- WAs2 [C2/m, monoclinic], uniaxial ε_[010] = +3%, ε_⊥ = 0: r2SCAN meta-GGA min. optical phonon freq. at Γ (imag. as negative) 117.6 cm^-1
- SbSO3F [P21/m, monoclinic]: r2SCAN meta-GGA min. optical phonon freq. at Γ (imag. as negative) -33.63 cm^-1